Formula	Space group	Functional	Remark	Formation energy referenced to the P2/m phases of Na₂LaBiS₄ and Na₂LaBiSe₄ [meV atom⁻¹]
Na₂LaBiSeS₃	Pm	LDA	doubtful: it includes the strain energy of another functional's geometry	9.794